DFT results

* Au3CsS2 [P-3m1], at a temperature of 300 K: r2SCAN+rVV10 phonon thermal conductivity in the a direction inside one 100 nm grain 0.70 W m-1 K-1, grain-interior phonon thermal conductivity parallel to b at 100 nm grain size 0.70 W m-1 K-1, κL ∥ c (within one 100 nm grain) 0.37 W m-1 K-1
* barium ditelluride (BaTe2) [Pnma]: HSE06 + spin-orbit coupling a-axis electrical conductivity per relaxation time σ/τ of the undoped material at 600 K 0.0048 ×10¹⁸ per Ω m s, a-axis electrical conductivity per relaxation time σ/τ of the undoped material at 900 K 0.085 ×10¹⁸ per Ω m s, ratio of b-axis electrical conductivity to relaxation time at 600 K without doping 0.016 ×10¹⁸ per Ω m s, ratio of b-axis electrical conductivity to relaxation time at 900 K without doping 0.30 ×10¹⁸ per Ω m s, relaxation-time-normalized electrical conductivity of the undoped crystal parallel to the c axis at 600 K 0.0023 ×10¹⁸ per Ω m s, relaxation-time-normalized electrical conductivity of the undoped crystal parallel to the c axis at 900 K 0.039 ×10¹⁸ per Ω m s
* Ag3BiCd2O6 [C2/m], electrons: r2SCAN + spin-orbit coupling (remark: The undoped crystal's own electrons and holes change the coefficient by 10 μV/K or more up to 10¹⁹ per cm³ at 300 K, up to 10²⁰ at 600 K and up to 10²⁰ at 900 K, and the second set's often at heavier doping and lower temperature too. Those values, of which some even have their sign reversed, hang on the overlap, and on giving electrons and holes the same relaxation time. r2SCAN can close a real gap. HSE06 gives these bands a gap of 0.76 eV) thermoelectric power at 300 K and a carrier density of 1e+18 cm⁻³ 7 μV/K, thermoelectric power at 300 K and a carrier density of 1e+19 cm⁻³ -2 μV/K, thermoelectric power at 300 K and a carrier density of 1e+20 cm⁻³ -45 μV/K
* GaVO3 [Cmcm]: r2SCAN+U and HSE06 total (electronic + ionic) dielectric constant 12.1